When an H atom (of a hydroxyl; nearest O at 0.997 and 1.74 Å; its O has Ga at 1.87 Å (which has 4 O), Ga at 1.94 Å (5 O)) at an O vacancy holding two H (charge +2; as one H on metal and a hydroxyl; the missing O was bonded to 3 Ga; nearest metals Ga at 1.9 Å, Ga at 2.0 Å, Ga at 2.4 Å, In at 3.3 Å and Ga at 3.3 Å) in amorphous indium-gallium oxide (1:1 In:Ga) is calculated with r2SCAN meta-GGA (remark: such values missed their lab check, which had only other elements; a learned potential made the glass), the ²H QCC (C_Q) is 0.199 MHz and the quadrupole asymmetry parameter η is 0.08. When an H atom (of a hydroxyl; nearest O at 0.972 and 2.23 Å; its O has Ga at 1.88 Å (which has 4 O), Ga at 2.04 Å (3 O)) at interstitial H (charge -1; as a hydroxyl; nearest metals Ga at 2.4 Å, Ga at 2.5 Å, In at 3.1 Å, Ga at 3.3 Å and Ga at 3.3 Å) in a-InGaZnO (In:Ga:Zn = 1:2:1) is calculated with r2SCAN meta-GGA (remark: such values missed their lab check, which had only other elements; a learned potential made the glass; metals trap two of the electrons, and in HSE06 such forms are almost never as stable as charge +1; includes a lasting rearrangement of the glass), the ²H QCC (C_Q) is 0.281 MHz and the quadrupole asymmetry parameter η is 0.04. When an H atom (of a hydroxyl; nearest O at 0.991 and 1.72 Å; its O has In at 2.10 Å (which has 6 O), In at 2.11 Å (5 O), In at 2.25 Å (6 O)) at interstitial H (charge +1; as a hydroxyl; nearest metals In at 2.3 Å, In at 2.6 Å, In at 2.7 Å, In at 2.9 Å and In at 3.3 Å) in a-InGaZnO (In:Ga:Zn = 3:1:1) is calculated with r2SCAN meta-GGA (remark: such values missed their lab check, which had only other elements; a learned potential made the glass; includes a lasting rearrangement of the glass), the ²H QCC (C_Q) is 0.216 MHz and the quadrupole asymmetry parameter η is 0.07. When an H atom (of a hydroxyl; nearest O at 0.972 and 2.15 Å; its O has Zn at 1.90 Å (which has 4 O), In at 2.14 Å (5 O)) at interstitial H (charge +1; as a hydroxyl; nearest metals Zn at 2.5 Å, In at 2.7 Å, Zn at 3.0 Å, Zn at 3.1 Å and Ga at 3.4 Å) in low-density amorphous InGaZnO$_{4}$ (5.24 g/cm³) is calculated with r2SCAN meta-GGA (remark: such values missed their lab check, which had only other elements; a learned potential made the glass; includes a lasting rearrangement of the glass), the ²H QCC (C_Q) is 0.277 MHz and the quadrupole asymmetry parameter η is 0.09. We ran LAK on r²SCAN geometries on an H atom (of a hydroxyl; nearest O at 1.005 and 1.61 Å; its O has In at 2.15 Å (which has 6 O), In at 2.16 Å (5 O)) at interstitial H (charge +1; as a hydroxyl; nearest metals Zn at 2.2 Å, In at 2.5 Å, In at 2.7 Å, Zn at 2.8 Å and Zn at 2.9 Å) in amorphous indium-zinc oxide (1:2 In:Zn) (remark: such values missed their lab check, which had only other elements; a learned potential made the glass) and found that its ²H QCC (C_Q) is 0.175 MHz and its quadrupole asymmetry parameter η is 0.15. We ran LAK on r²SCAN geometries on an H atom (of a hydroxyl; nearest O at 0.999 and 1.68 Å; its O has Ga at 1.93 Å (which has 5 O), Zn at 1.99 Å (3 O), In at 2.45 Å (5 O)) at interstitial H (charge -1; as a hydroxyl; nearest metals Ga at 2.4 Å, Zn at 2.5 Å, Ga at 2.8 Å, In at 2.8 Å and Zn at 3.0 Å) in amorphous In-Ga-Zn oxide (In:Ga:Zn = 1:4:1) (remark: such values missed their lab check, which had only other elements; a learned potential made the glass; metals trap two of the electrons, and in HSE06 such forms are almost never as stable as charge +1) and found that its ²H QCC (C_Q) is 0.195 MHz and its quadrupole asymmetry parameter η is 0.07. When an H atom (neighbours In at 1.88 Å (which has 4 O), In at 2.21 Å (5 O); nearest O at 2.50 and 2.65 Å) at an O vacancy holding two H (charge 0; as two H on metals; the missing O was bonded to 4 In; nearest metals In at 2.2 Å, In at 2.2 Å, In at 2.3 Å, In at 2.4 Å and Ga at 3.7 Å) in amorphous indium-gallium oxide (2:1 In:Ga) is calculated with LAK on r²SCAN geometries (remark: such values missed their lab check, which had only other elements; a learned potential made the glass), the ²H QCC (C_Q) is 0.036 MHz and the quadrupole asymmetry parameter η is 0.44. We ran r2SCAN meta-GGA on an H atom (of a hydroxyl; nearest O at 0.998 and 1.56 Å; its O has In at 2.14 Å (which has 5 O), In at 2.30 Å (5 O), Ga at 2.34 Å (6 O)) at interstitial H (charge -1; as a hydroxyl; nearest metals In at 2.5 Å, In at 2.5 Å, In at 2.5 Å, Ga at 2.9 Å and Ga at 3.1 Å) in amorphous In-Ga oxide (In:Ga = 1:2) (remark: such values missed their lab check, which had only other elements; a learned potential made the glass; metals trap two of the electrons, and in HSE06 such forms are almost never as stable as charge +1; includes a lasting rearrangement of the glass) and found that its ²H QCC (C_Q) is 0.186 MHz and its quadrupole asymmetry parameter η is 0.11. When an H atom (neighbours In at 1.81 Å (which has 5 O), In at 1.94 Å (4 O); nearest O at 2.63 and 2.68 Å) at an O vacancy holding one H (charge +1; as H on metal; the missing O was bonded to 2 In and 1 Ga; nearest metals In at 2.0 Å, Ga at 2.0 Å, In at 2.1 Å, Ga at 3.2 Å and Zn at 3.6 Å) in a-InGaZnO (In:Ga:Zn = 2:1:2) is calculated with LAK on r²SCAN geometries (remark: such values missed their lab check, which had only other elements; a learned potential made the glass; includes a lasting rearrangement of the glass), the ²H QCC (C_Q) is 0.082 MHz and the quadrupole asymmetry parameter η is 0.02.